DFT results

crystal  system  method  remark  solute segregation energy from its most stable site in bulk W to the most favourable segregation site (negative for exothermic segregation) [eV]
Cu at the Σ3 (112)[1-10] symmetric tilt grain boundary (coherent twin) in bcc W  1.36 solute atoms per nm²  RPBE  the same calculation in r2SCAN missed its lab check  -0.37